DFT (PBEsol) run on CaO2 (calcium oxide) in #15, (010)-oriented surface, 7.1-Å-thick slab finished: E_surf = 1.3 J/m^2